Calculated properties

r2SCAN predicts that Ga4C in P-43m, #215 has a formation energy of 0.53 eV per atom.